Computed values

Q: What does scalar-relativistic r²SCAN give for an isolated pair of neutral Mg and Rb atoms (lowest electronic state found, positive if the Rb end is positive)?
A: The dipole moment with the atoms 0.5 Å apart is 2.96 D, the dipole moment with the atoms 0.6 Å apart is 2.11 D, the dipole moment with the atoms 0.7 Å apart is 2.08 D, the dipole moment with the atoms 0.8 Å apart is 3.61 D, the dipole moment with the atoms 0.9 Å apart is 3.59 D and the dipole moment with the atoms 1 Å apart is 3.49 D.